With G0W0@ωB97X-D3(BJ)//ωB97X-D3(BJ), we obtain for gaseous ZnCl2(NCMe) (name: (acetonitrile)dichlorozinc) (remark: not checked against measurements) a binding energy of occupied level 8, counted from the highest, with levels of like energy grouped of 17.5 eV, a binding energy of occupied level 9, counted from the highest, with levels of like energy grouped of 17.9 eV, a binding energy of occupied level 10, counted from the highest, with levels of like energy grouped of 19.1 eV, a binding energy of occupied level 11, counted from the highest, with levels of like energy grouped of 23.4 eV, a binding energy of occupied level 12, counted from the highest, with levels of like energy grouped of 23.8 eV and a binding energy of occupied level 13, counted from the highest, with levels of like energy grouped of 26.5 eV.

Calculations on S at the coincidence interface of Cu(111) with W(110) (one solute atom per 1.11 nm², matched at 10:8 surface cells, rotated by 5.3°, W strained by -0.3% and -2.3%) with DFT (r2SCAN) (remark: not checked against measurements; an idealized interface, with no sites tried inside the W; the conductor would break within itself first) yield a surface segregation energy E_seg^surf relative to substitution in bulk Cu, solute on the Cu fracture surface (negative if bound) of -2.24 eV.

Calculations on a Zn atom (bonded to 4 O at 1.99 to 2.05 Å) in amorphous In-Ga-Zn oxide (In:Ga:Zn = 2:1:3) (defect-free, quenched sample 5) with LAK on r2SCAN geometries (remark: such values missed their lab check; a learned potential made the glass) yield a ⁶⁷Zn NMR quadrupolar coupling parameter C_Q of 17.5 MHz.

With DFT (r2SCAN), we obtain for an Os_In center in bixbyite In₂O₃ (6-fold O-coordinated In site, mean distance 2.19 Å, total magnetic moment 2 μB for q = +3 and 3 μB for q = +2, metastable configuration for q = +2) (remark: this method missed its lab check) a trap level Et − Ev (2+/3+) of 0.48 eV and a trap depth Ec − Et (2+/3+) of 1.19 eV.

Calculations on an O atom (neighbours Zn at 1.87 Å (which has 4 O), Zn at 1.97 Å (4 O), In at 2.03 Å (5 O); 3.18 Å from the defect) at an O vacancy (charge +2; the missing O was bonded to 2 In and 2 Zn; nearest metals In at 2.0 Å, In at 2.2 Å, Zn at 2.7 Å, Zn at 3.2 Å and Zn at 3.7 Å) in amorphous oxide with a metal composition of In:Ga:Zn = 1:3:2 with LAK with a full core hole on r2SCAN geometries (remark: such values missed their lab check; a learned potential made the glass) yield a shift in the O K-edge absorption threshold with respect to the same atom without the defect of -0.19 eV and an O K-edge XAS centroid shift vs. the same atom in the defect-free structure of 0.34 eV.

Calculations on C on Ge's site next to P on Ge's site in diamond-cubic Ge [Fd-3m] (net spin 0 μB at charge +1 and 1 μB at charge 0) with hybrid DFT (HSE06) (remark: a lower electronic state was found; the pair isn't bound at some charges; one vibration describes it poorly; such values missed their lab check) yield a mean number of phonons emitted (Huang–Rhys factor) on relaxing in charge state +1 from the charge 0 geometry of 25, a 1D effective phonon energy ħΩ, charge +1, +1/0 CCD of 34 meV and a 1D effective phonon energy ħΩ, charge 0, +1/0 CCD of 14 meV.

With r2SCAN+rVV10, we obtain for the reaction Si-O + HBr → Si-Br + H-O of one molecule with one Si-O bond in non-crystalline Hf₂Si₂O₅N₂ (product of attack on Si with 4 O ligands, at one bond of length 1.64 Å selected for a low TS, leaving O attached to 2 Si at 135° relative to the bond) (remark: a learned potential made the glass; other bonds change too; the molecule splits at another bond first) a Si–O distance (attacked atom to leaving atom) of 3.65 angstrom, a distance between the attacked Si and the Br of the molecule of 2.33 angstrom, a distance of the transferred hydrogen atom from the molecule's bromine atom of 2.19 angstrom and a d(O_leaving–H_transferred) of 0.98 angstrom.

Calculations on gaseous ScCp2(SiH3) (name: bis(cyclopentadienyl)(silyl)scandium) with PBE0-D3(BJ)//ωB97X-D3(BJ) (remark: not checked against measurements) yield a first vertical ionization energy of 7.48 eV, an adiabatic ionisation potential (AIP) for forming the rearranged cation of 6.89 eV, an E(neutral) − E(anion) with both at the neutral equilibrium geometry of 0.48 eV, an EA_adiab of 0.76 eV and a vertical detachment energy (VDE) of the anion of 0.75 eV.

Calculations on the Hf_Y–Ca_Y pair in bixbyite Y₂O₃ (charge +1, spin 1/2, on the Y site with 6 O at a mean 2.28 Å and the Y site with 6 O at a mean 2.28 Å, about C1 symmetry, nucleus: O with 4 Y at 2.25 to 2.33 Å, 2.85 Å from the atom with the most spin) with r2SCAN on HSE06 geometries (remark: the sign means little, as η is near 1) yield a ¹⁷O quadrupole coupling constant of 1.10 MHz.

Calculations on subsurface nitrogen occupying an interstitial position in Si-terminated TaSi₂(101̄2) (N in its lowest-energy position at 2.15–4.3 Å depth, 1.0 atoms nm⁻²) with rev-vdW-DF2 yield a N–Ta NN distance of 2.26 angstrom.

Calculations on the band of the symmetric C-H stretch of CH3 bonded to C (mixed with the symmetric C-H stretch of CH2 bonded to C and N; 2 modes per cell) at the reacting site after the step O-SiMe3* + SiH2(NEt2)2 → O-SiH2(NEt2)* + SiMe3(NEt2) (earlier: SiMe3(NMe2) binds at O-H and loses NMe2 as HNMe2) on hydroxylated α-cristobalite SiO₂(101) (single silanols, 4.9 OH/nm²) (in-plane cell area of 1.6 nm²) with r2SCAN+rVV10 (remark: such values missed their lab check in r2SCAN+rVV10; the product may have lower forms) yield an ω_harm (intensity-weighted mean) of 3019 cm^-1, a fundamental frequency in the Morse oscillator model of 2889 cm^-1 and a harmonic frequency of the deuterated isotopologue (D replacing H) of 2170 cm^-1.

Calculations on the O_P–Mg_Ga pair in cubic GaP (charge -1, spin 1/2, about Cs symmetry, nucleus: Ga with 4 P at 2.35 to 2.36 Å, 3.87 Å from the atom with the most spin, mean of 2 alike) with r2SCAN on HSE06 geometries yield a ∫(ρ↑ − ρ↓) dV over the atom's Voronoi cell of 0.027 electrons.

Calculations on the reaction IrF6* → IrF5* + F* on Si-terminated IrSi(011) (axes b < a < c) precovered with 3.8 N(CH3)2 per nm² (in-plane cell area 1.57 nm²) with r2SCAN+rVV10//rev-vdW-DF2 (remark: the same calculation in rev-vdW-DF2 missed its lab check on clean surfaces' barriers; the layer rearranges into a higher form than its reference, and a lower one may exist; the clean surface's value is doubtful) yield a coverage-induced shift of the transition-state energy from its clean-surface value, both relative to the gas phase of -0.15 eV.

With LDA + Landauer transport, we obtain for Co_Si substitutional defect at the Σ9 (221)/[11̄0] symmetric tilt GB in fluorite CoSi₂ (solute coverage of 0.79 nm⁻²) (remark: the same calculation in r2SCAN missed its lab check on pure metals' clean boundaries; a lower, rearranged form isn't counted; what a magnetic solute adds depends strongly on the functional; the functionals differ on the solute's moment; may not be converged; its magnetic state is unsure) a RA of the spin-up channel alone of 5.48 fΩ m² and a spin-down specific resistance of 5.48 fΩ m².

With ωB97M-V//ωB97X-D3(BJ), we obtain for gaseous As(SMe)3 (name: tris(methanethiolato)arsine) a S 3p contribution to the orbital from which the electron is removed in vertical ionisation of 68 %, an As 4p contribution to the orbital from which the electron is removed in vertical ionisation of 18 %, an As 4s contribution to the orbital from which the electron is removed in vertical ionisation of 7 % and a r_rms of the orbital vacated on vertical ionisation of 2.3 angstrom.

Calculations on a Ga_Mg center in B1 MgO (charge 0, spin 1/2, about Oh symmetry, nucleus: Ga with 6 O at 2.16 to 2.19 Å, part of the defect and with the most spin) with hybrid DFT (HSE06) (remark: this charge is never the stable one; the isotropic part lacks core polarization) yield a smallest-magnitude principal value of the ⁶⁹Ga hyperfine tensor of 8206 MHz, a ⁶⁹Ga A-tensor eigenvalue of intermediate magnitude of 8206 MHz and a largest-magnitude principal value of the ⁶⁹Ga hyperfine tensor of 8206 MHz.

Calculations on an ordered monolayer of the amine C18H39N (R-NH2 → RNH2*, R = octadecyl) on clean Ta(110) single-crystal surface (5.21 molecules/nm², 2 per cell) with rev-vdW-DF2 (remark: this kind of calculation missed its lab check) yield a monolayer thickness (top atom of the uncoated surface to top atom of the molecules, excluding H) of 23.6 angstrom.

With optB88-vdW//rev-vdW-DF2, we obtain for H₂* on Cl-precovered Rh(211), 5.6 Cl nm⁻² (in-plane cell area 1.07 nm²) (remark: the same calculation in rev-vdW-DF2 missed its lab check on clean surfaces) a chemisorption or physisorption energy (negative if bound) of -0.22 eV.

Calculations on a surface In atom (bonded to 3 As, and to N of the adsorbate; 0.2 Å below the adsorbate-free surface's top heavy atom) beside the adsorbed product of the step SiMe3(NMe2) → SiMe3* + NMe2* on InAs(110) (clean surface) (adsorbed at an areal density of 0.64/nm²) with PBEsol ΔSCF on r2SCAN+rVV10 geometries (remark: its lab check passed, but had no case like this; the product may have lower forms) yield an In 3d5/2 binding energy shift relative to the substrate peak of -0.32 eV.

Calculations on a Ga atom (bonded to 5 O; 3.42 Å from the defect) at interstitial H (charge -1; as H on metal; nearest metals Ga at 1.7 Å, Ga at 1.8 Å, Ga at 2.6 Å, Ga at 2.9 Å and Ga at 3.2 Å) in amorphous Ga₂O₃ (a-Ga₂O₃) with LAK on r2SCAN geometries (remark: such values missed their lab check; a learned potential made the glass; usually not the lowest form at this charge) yield a ⁷¹Ga quadrupolar coupling constant C_Q of 18.2 MHz.

Calculations on the etch step (*N)2(*NH)Si(CH3) + HF(g) + H2O(g) → (*N)2(*NH)SiF + CH4(g) + H2O(g) (HF replacing CH3, with H2O as the proton's relay) on β-Si₃N₄(0001) with a mixed termination of 6.0 NH₂ nm⁻² and 6.0 NH nm⁻² (simulation cell of 1.50 nm²) with transition-state theory on RPBE//r2SCAN+rVV10 (remark: r2SCAN+rVV10 missed its lab check on barriers; a proton is already shared or passed in the adsorbed state) yield a log10 of the elementary-step rate constant in s⁻¹ from the adsorbed state at T = 25 °C of -20.8, a log10 of the elementary-step rate constant in s⁻¹ from the adsorbed state at T = 250 °C of -6.6 and a log10 of the elementary-step rate constant in s⁻¹ from the adsorbed state at T = 600 °C of 1.0.

With r2SCAN molecular dynamics, we obtain for a recoiling O atom in HfO2 (monoclinic baddeleyite structure, axes a < b < c, β = 99°, bonded to 3 Hf, 192-atom cell at 0 K, kicked about 3° off [-100], 59° from pointing at a bonded neighbour, on a line that passes 1.0 Å from the Hf atom 3.4 Å ahead, one trajectory after a recoil of 42.8 eV) (remark: the pseudopotentials are a few % off in the closest collision) an excess potential energy over the defect-free crystal at t = 311.99 fs of 19.78 eV and an excess potential energy over the defect-free crystal at t = 469.48 fs of 14.91 eV.

With HSE06 on r2SCAN geometries, we obtain for a Zn atom (neighbours O at 1.93, 2.01 and 2.06 Å; H at 1.89 Å; nearest metal In at 2.79 Å; 1.77 Å from the defect) at an O vacancy holding one H (charge 0; as H on metal; the missing O was bonded to 3 In and 1 Zn; nearest metals Zn at 1.8 Å, In at 1.9 Å, In at 2.3 Å, In at 2.3 Å and Ga at 3.5 Å) in amorphous InGaZnO₄ (a-InGaZnO₄) (remark: a learned potential made the glass; it may ionize in a larger cell; this form is never the stable one in HSE06) a s-projected atomic spin population (PAW sphere) of 0.024 electrons, a np↑ − np↓ within the atomic PAW sphere of 0.021 electrons and a spin-up minus spin-down d occupation in the atom's PAW sphere of 0.013 electrons.

Calculations on adsorbed SiCl₃CH₃ on Si–Ti-terminated C54-TiSi₂(131) (lattice constants ordered a < b < c) with rev-vdW-DF2 yield a shortest Cl–Ti bond length between adsorbate and surface of 2.69 angstrom, a C–H bond distance in the adsorbate of 1.10 angstrom, a C–Si bond distance in the adsorbate of 1.84 angstrom and a maximum Si-Cl bond length within the adsorbate of 2.10 angstrom.

With hybrid DFT (HSE06), we obtain for interstitial O in the near-interface region of the Al₂SiO₅/GaN(0001) system (5.4 Å into the GaN from interface 2, the N face, (000-1), of GaN against Al2SiO5, bonded to 4 Ga at charge +2, bonded to 3 Ga at charge -2) (remark: one site in one model; includes a wider rearrangement of the stack; the defect moves or rebonds away from this site; this method missed its lab check) an effective correlation energy U for defect charge q = +1 of 0.10 eV and an effective correlation energy U for defect charge q = 0 of 2.01 eV.

With LC-ωPBE-D3(BJ)/SMD//B3LYP-D4, we obtain for cleavage of the Si–O bond in Si(CH₃)(OH)₂-OSiH₃, a molecular model of low-k organosilicate glass, by the OH⁻ ion in water (plus 2 explicit H2O, etchant conc. 1 M, proceeding associatively) (remark: this method missed its lab check) a Gibbs energy change ΔG for forming the prereaction complex from the separated reactants at 25 °C of -13.2 kJ mol⁻¹, a Gibbs energy of activation Δ‡G for TS1 measured from the isolated reactants (formation of the Si-O bond, 25 °C) of 45.7 kJ mol⁻¹, a Gibbs free energy change for forming the intermediate adduct from the separated reactants at 25 °C of 22.8 kJ mol⁻¹, a Gibbs free energy of TS2 (Si–O bond cleavage) relative to the separated reactants at 25 °C of 34.1 kJ mol⁻¹ and a ΔG of the product complex vs. separated reactants (25 °C) of -18.5 kJ mol⁻¹.

Calculations on the reaction Ni(CH2CHCH2)(Cp)* → Ni(Cp)* + CH2CHCH2* on Si-terminated NiSi2(111) precovered with 2.6 N(CH3)2 per nm² (in-plane cell area 1.15 nm²) with RPBE//rev-vdW-DF2 yield a TS energy vs. gas-phase reactant of 1.10 eV and a coverage-induced shift of the transition-state energy from its clean-surface value, both relative to the gas phase of 1.29 eV.

With one-shot HSE06 on r2SCAN+rVV10 orbitals and geometries, we obtain for anatase TiO₂ (101) (bulk I41/amd, free-standing slab, 6 cation layers) (p(2×1), clean surfaces, 2 substitutional Sc at Ti sites with 1 O vacancy per 39 Å² cell, dopants in the middle of the film) (remark: not checked against measurements; one-shot gaps come out too wide in this compound; the k-mesh can miss a band edge) an electron affinity (E_vac − EC), higher-E_vac face of 4.14 eV, an electron affinity (EA) on the lower-vacuum-level side of 3.87 eV and a computed electronic band gap (counting any surface states) of 4.32 eV.

With r2SCAN+rVV10, we obtain for the etch step *Zn + *OH + HF(g) + H2O(g) → *Zn-F + H2O(g) + H2O(g) (HF turning OH into H2O, with H2O as the proton's relay) on hydroxylated wz-ZnO(0001) with 5.6 bridging OH per nm² (simulation cell of 1.08 nm²) (remark: other bonds change too; the polar slab has an unscreened field; the saddle covers only a later part of the step) a zero-point correction to the activation barrier (from the start of the path) of -0.05 eV and a zero-point vibrational energy (ZPVE) contribution to the transition state energy relative to isolated reactants of 0.27 eV.

Calculations on a Ga atom (bonded to 4 O; 3.97 Å from the defect) at an O vacancy (charge +2; the missing O was bonded to 4 In; nearest metals In at 2.3 Å, In at 2.5 Å, In at 2.6 Å, Zn at 3.2 Å and In at 3.4 Å) in amorphous In-Ga-Zn oxide (In:Ga:Zn = 4:2:3) with LAK on r2SCAN geometries (remark: such values missed their lab check; a learned potential made the glass) yield a ⁷¹Ga quadrupolar coupling constant C_Q of -16.1 MHz.

Calculations on an O atom (bonded to 1 In and 3 Zn; 3.95 Å from the defect) at interstitial H (charge -1; as a hydroxyl; nearest metals Zn at 2.4 Å, Ga at 2.6 Å, Zn at 2.6 Å, Ga at 2.7 Å and Zn at 2.8 Å) in amorphous oxide with a metal composition of In:Ga:Zn = 1:1:4 with LAK on r2SCAN geometries (remark: such values missed their lab check; a learned potential made the glass; the structure isn't a minimum in HSE06; it may ionize in a larger cell; metals trap two of the electrons, and in HSE06 such forms are almost never as stable as charge +1; includes a lasting rearrangement of the glass) yield a ¹⁷O NMR quadrupolar coupling parameter C_Q of -2.08 MHz.

Calculations on diamond(111), with one H on each top C atom, after replacing 9.1 H per nm² by Cl (surface area of 0.88 nm² per cell) with r2SCAN+rVV10 yield a mean atoms-in-molecules (AIM) charge by Bader partitioning for added Cl with C coordination number 1 of -0.25 e and a mean Cl-C bond distance for added Cl coordinated to 1 C of 1.840 angstrom.